When the band of the O-H stretch of OH bonded to B and Hf (mixed with the O-H stretch of weakly hydrogen-bonded OH bonded to Si; one mode per cell) at the reacting site after the step B-O-H* + HfCl4 → B-O-HfCl3* + HCl (earlier: BCl3 binds at O-H and loses Cl as HCl, then H2O replaces the grafted group's Cl with OH, releasing HCl (twice)) on α-cristobalite SiO2(101) with 4.9 single silanols per nm² (1.6 nm² cell) is calculated with GGA-PBEsol (remark: not checked against measurements; the product may have lower forms), the infrared band strength per cell for out-of-plane polarisation is 13 km/mol.